DFT results

r²SCAN predicts that CoZr<sub>3</sub>S<sub>6</sub> (R-3, No. 148) has a shear modulus μ of 44.2 GPa, a modulus of elasticity of 109 GPa, a Poisson's ratio σ of 0.23, a ρ<sub>calc</sub> of 4.40 g/cm³, a bulk modulus −V(∂P/∂V) of 66.7 GPa and a universal anisotropy factor A<sub>U</sub> of 0.55.
r2SCAN+rVV10 predicts that C<sub>7</sub>H<sub>3</sub>NO<sub>4</sub>Zn (Pna2<sub>1</sub>, No. 33) has a shear modulus μ of 11.6 GPa, a modulus of elasticity of 30.8 GPa, a Poisson's ratio σ of 0.32, a ρ<sub>calc</sub> of 2.22 g/cm³, a bulk modulus −V(∂P/∂V) of 23.2 GPa and a universal anisotropy factor A<sub>U</sub> of 4.2.
r²SCAN predicts that HfPd4In3 (I4/mmm) has a shear modulus μ of 45.9 GPa, a modulus of elasticity of 124 GPa, a Poisson's ratio σ of 0.35, a ρ<sub>calc</sub> of 11.2 g/cm³, a bulk modulus −V(∂P/∂V) of 141 GPa and a universal anisotropy factor A<sub>U</sub> of 1.4.
r²SCAN gives Mn<sub>4</sub>RhPd<sub>3</sub> (Pmmm, No. 47) a shear modulus μ of 71.1 GPa, a modulus of elasticity of 184 GPa, a Poisson's ratio σ of 0.29, a ρ<sub>calc</sub> of 9.17 g/cm³, a bulk modulus −V(∂P/∂V) of 145 GPa and a universal anisotropy factor A<sub>U</sub> of 1.3.
r²SCAN predicts that MoIr5Al4 (P4/mmm) has a shear modulus μ of 153 GPa, a modulus of elasticity of 387 GPa, a Poisson's ratio σ of 0.26, a ρ<sub>calc</sub> of 14.2 g/cm³, a bulk modulus −V(∂P/∂V) of 268 GPa and a universal anisotropy factor A<sub>U</sub> of 0.14.
r²SCAN gives LaMn<sub>6</sub>GaGe<sub>5</sub> (Amm2, No. 38) a shear modulus μ of 58.5 GPa, a modulus of elasticity of 139 GPa, a Poisson's ratio σ of 0.19, a ρ<sub>calc</sub> of 6.95 g/cm³, a bulk modulus −V(∂P/∂V) of 69.7 GPa and a universal anisotropy factor A<sub>U</sub> of 0.36.
r²SCAN gives chalcopyrite zinc silicon arsenide a shear modulus μ of 48.7 GPa, a modulus of elasticity of 121 GPa, a Poisson's ratio σ of 0.24, a ρ<sub>calc</sub> of 4.71 g/cm³, a bulk modulus −V(∂P/∂V) of 77.0 GPa and a universal anisotropy factor A<sub>U</sub> of 0.49. Measurements on it find a density of 4.7 g/cm³ (chalcopyrite).
r²SCAN predicts that ErNi2B2 (C2/c, monoclinic) has a shear modulus μ of 74.4 GPa, a modulus of elasticity of 196 GPa, a Poisson's ratio σ of 0.32, a ρ<sub>calc</sub> of 8.65 g/cm³, a bulk modulus −V(∂P/∂V) of 175 GPa and a universal anisotropy factor A<sub>U</sub> of 0.92.
r²SCAN predicts that RhPt<sub>2</sub>Zn<sub>3</sub> (P4/mmm, No. 123) has a shear modulus μ of 49.0 GPa, a modulus of elasticity of 136 GPa, a Poisson's ratio σ of 0.39, a ρ<sub>calc</sub> of 13.8 g/cm³, a bulk modulus −V(∂P/∂V) of 199 GPa and a universal anisotropy factor A<sub>U</sub> of 8.7.
r²SCAN gives Sc3RhZn (Cmcm) a shear modulus μ of 37.8 GPa, a modulus of elasticity of 99.0 GPa, a Poisson's ratio σ of 0.31, a ρ<sub>calc</sub> of 5.29 g/cm³, a bulk modulus −V(∂P/∂V) of 86.2 GPa and a universal anisotropy factor A<sub>U</sub> of 0.34.
r²SCAN gives Ba<sub>2</sub>Mg<sub>6</sub>Au<sub>3</sub> (P-62m, No. 189) a shear modulus μ of 12.8 GPa, a modulus of elasticity of 34.7 GPa, a Poisson's ratio σ of 0.35, a ρ<sub>calc</sub> of 5.73 g/cm³, a bulk modulus −V(∂P/∂V) of 39.8 GPa and a universal anisotropy factor A<sub>U</sub> of 0.11.
r²SCAN predicts that Sc<sub>2</sub>MgZr<sub>3</sub> (Cmcm, No. 63) has a shear modulus μ of 32.9 GPa, a modulus of elasticity of 84.9 GPa, a Poisson's ratio σ of 0.29, a ρ<sub>calc</sub> of 4.54 g/cm³, a bulk modulus −V(∂P/∂V) of 67.6 GPa and a universal anisotropy factor A<sub>U</sub> of 1.7.
r²SCAN gives Rh<sub>5</sub>AuGa<sub>4</sub> (P4/mmm, No. 123) a shear modulus μ of 80.2 GPa, a modulus of elasticity of 213 GPa, a Poisson's ratio σ of 0.33, a ρ<sub>calc</sub> of 11.8 g/cm³, a bulk modulus −V(∂P/∂V) of 204 GPa and a universal anisotropy factor A<sub>U</sub> of 0.06.
r²SCAN predicts that Tb<sub>4</sub>Fe<sub>3</sub>B<sub>6</sub> (C2/m, No. 12) has a shear modulus μ of 40.3 GPa, a modulus of elasticity of 107 GPa, a Poisson's ratio σ of 0.32, a ρ<sub>calc</sub> of 7.99 g/cm³, a bulk modulus −V(∂P/∂V) of 98.2 GPa and a universal anisotropy factor A<sub>U</sub> of 45.
r²SCAN gives BaPd<sub>4</sub>Ge<sub>4</sub> (I4/m, No. 87) a shear modulus μ of 26.8 GPa, a modulus of elasticity of 73.2 GPa, a Poisson's ratio σ of 0.37, a ρ<sub>calc</sub> of 7.87 g/cm³, a bulk modulus −V(∂P/∂V) of 91.5 GPa and a universal anisotropy factor A<sub>U</sub> of 2.7.
r²SCAN gives SrRu2O6 (P-31m) a shear modulus μ of 43.0 GPa, a modulus of elasticity of 113 GPa, a Poisson's ratio σ of 0.32, a ρ<sub>calc</sub> of 5.17 g/cm³, a bulk modulus −V(∂P/∂V) of 91.9 GPa and a universal anisotropy factor A<sub>U</sub> of 1.0.
r²SCAN gives CaAl<sub>2</sub>P<sub>2</sub> (P6<sub>3</sub>/mmc, No. 194) a shear modulus μ of 52.0 GPa, a modulus of elasticity of 126 GPa, a Poisson's ratio σ of 0.21, a ρ<sub>calc</sub> of 2.43 g/cm³, a bulk modulus −V(∂P/∂V) of 73.1 GPa and a universal anisotropy factor A<sub>U</sub> of 0.04.
r²SCAN gives Pd<sub>2</sub>Au<sub>3</sub>Sn<sub>2</sub> (C2/m, No. 12) a shear modulus μ of 21.5 GPa, a modulus of elasticity of 60.8 GPa, a Poisson's ratio σ of 0.41, a ρ<sub>calc</sub> of 13.5 g/cm³, a bulk modulus −V(∂P/∂V) of 110 GPa and a universal anisotropy factor A<sub>U</sub> of 2.7.
r²SCAN predicts that FeCu<sub>2</sub>Al<sub>4</sub> (R-3m, No. 166) has a shear modulus μ of 84.2 GPa, a modulus of elasticity of 205 GPa, a Poisson's ratio σ of 0.22, a ρ<sub>calc</sub> of 4.99 g/cm³, a bulk modulus −V(∂P/∂V) of 120 GPa and a universal anisotropy factor A<sub>U</sub> of 0.26.
r²SCAN predicts that RhSbP (P2<sub>1</sub>/c, No. 14) has a shear modulus μ of 91.6 GPa, a modulus of elasticity of 227 GPa, a Poisson's ratio σ of 0.24, a ρ<sub>calc</sub> of 7.65 g/cm³, a bulk modulus −V(∂P/∂V) of 142 GPa and a universal anisotropy factor A<sub>U</sub> of 0.52.
r²SCAN gives Ru<sub>2</sub>SnP (Pmmn, No. 59) a shear modulus μ of 75.4 GPa, a modulus of elasticity of 199 GPa, a Poisson's ratio σ of 0.32, a ρ<sub>calc</sub> of 9.05 g/cm³, a bulk modulus −V(∂P/∂V) of 180 GPa and a universal anisotropy factor A<sub>U</sub> of 1.2.
r²SCAN predicts that SrNiOS (P4/nmm) has a shear modulus μ of 27.2 GPa, a modulus of elasticity of 73.2 GPa, a Poisson's ratio σ of 0.34, a ρ<sub>calc</sub> of 4.69 g/cm³, a bulk modulus −V(∂P/∂V) of 73.8 GPa and a universal anisotropy factor A<sub>U</sub> of 9.8.
r²SCAN gives Ti<sub>4</sub>Ga<sub>3</sub> (P6/mmm, No. 191) a shear modulus μ of 105 GPa, a modulus of elasticity of 247 GPa, a Poisson's ratio σ of 0.18, a ρ<sub>calc</sub> of 6.11 g/cm³, a bulk modulus −V(∂P/∂V) of 130 GPa and a universal anisotropy factor A<sub>U</sub> of 0.03.
r2SCAN+rVV10 gives K<sub>3</sub>Pb<sub>2</sub>NpTe<sub>6</sub> (C2/m, No. 12) a shear modulus μ of 13.9 GPa, a modulus of elasticity of 35.7 GPa, a Poisson's ratio σ of 0.29, a ρ<sub>calc</sub> of 5.79 g/cm³, a bulk modulus −V(∂P/∂V) of 28.0 GPa and a universal anisotropy factor A<sub>U</sub> of 2.0.
r²SCAN gives Ir2VGa (P4/mmm) a shear modulus μ of 122 GPa, a modulus of elasticity of 317 GPa, a Poisson's ratio σ of 0.30, a ρ<sub>calc</sub> of 15.2 g/cm³, a bulk modulus −V(∂P/∂V) of 261 GPa and a universal anisotropy factor A<sub>U</sub> of 0.40.
r²SCAN gives Ti<sub>4</sub>MoBi (C2/m, No. 12) a shear modulus μ of 64.8 GPa, a modulus of elasticity of 167 GPa, a Poisson's ratio σ of 0.29, a ρ<sub>calc</sub> of 7.74 g/cm³, a bulk modulus −V(∂P/∂V) of 129 GPa and a universal anisotropy factor A<sub>U</sub> of 0.43.
r²SCAN gives TbNi4B (P6/mmm) a shear modulus μ of 84.2 GPa, a modulus of elasticity of 218 GPa, a Poisson's ratio σ of 0.29, a ρ<sub>calc</sub> of 9.22 g/cm³, a bulk modulus −V(∂P/∂V) of 175 GPa and a universal anisotropy factor A<sub>U</sub> of 0.05.
r²SCAN gives Y<sub>4</sub>AgSe<sub>2</sub>S (P2/m, No. 10) a shear modulus μ of 35.3 GPa, a modulus of elasticity of 91.7 GPa, a Poisson's ratio σ of 0.30, a ρ<sub>calc</sub> of 5.68 g/cm³, a bulk modulus −V(∂P/∂V) of 76.4 GPa and a universal anisotropy factor A<sub>U</sub> of 1.8.
r2SCAN+rVV10 predicts that BaHfSeS2 (P4/mmm) has a shear modulus μ of 44.8 GPa, a modulus of elasticity of 113 GPa, a Poisson's ratio σ of 0.26, a ρ<sub>calc</sub> of 5.91 g/cm³, a bulk modulus −V(∂P/∂V) of 78.4 GPa and a universal anisotropy factor A<sub>U</sub> of 0.40.
r²SCAN gives Y<sub>4</sub>GaSi<sub>3</sub> (Pmm2, No. 25) a shear modulus μ of 64.6 GPa, a modulus of elasticity of 156 GPa, a Poisson's ratio σ of 0.20, a ρ<sub>calc</sub> of 4.75 g/cm³, a bulk modulus −V(∂P/∂V) of 87.5 GPa and a universal anisotropy factor A<sub>U</sub> of 0.31.
r²SCAN predicts that AgRuTeO<sub>6</sub> (P-31c, No. 163) has a shear modulus μ of 31.6 GPa, a modulus of elasticity of 84.3 GPa, a Poisson's ratio σ of 0.33, a ρ<sub>calc</sub> of 6.15 g/cm³, a bulk modulus −V(∂P/∂V) of 63.4 GPa and a universal anisotropy factor A<sub>U</sub> of 3.6.
r²SCAN gives Zr<sub>3</sub>Ta<sub>4</sub> (I4/mmm, No. 139) a shear modulus μ of 51.4 GPa, a modulus of elasticity of 136 GPa, a Poisson's ratio σ of 0.33, a ρ<sub>calc</sub> of 11.7 g/cm³, a bulk modulus −V(∂P/∂V) of 131 GPa and a universal anisotropy factor A<sub>U</sub> of 0.08.